Relaxed structures from a DFT study of the gas-phase oxidative addition Pt(CH3)2(CO) + SiH2Cl2 → PtH(SiHCl2)(CH3)2(CO)

They can include metastable forms and fragments. Learned potentials proposed many of the starting structures.

The reactants' complex (3 C, 2 Cl, 8 H, 1 O, 1 Pt and 1 Si atoms, singlet), relaxed in ωB97X-D3(BJ):
16
pbc="F F F"
Pt 0.176 -0.464 0.556
C 1.454 0.82 1.486
H 2.115 0.22 2.136
H 0.912 1.545 2.112
H 2.073 1.365 0.762
C 1.445 -0.332 -1.065
H 1.123 -0.997 -1.886
H 1.497 0.696 -1.46
H 2.469 -0.623 -0.778
C -0.937 -0.545 2.14
O -1.563 -0.564 3.089
Cl -3.637 -0.416 -2.63
Si -2.073 -0.051 -1.359
H -2.624 0.638 -0.184
H -1.036 0.65 -2.121
Cl -1.394 -1.941 -0.798
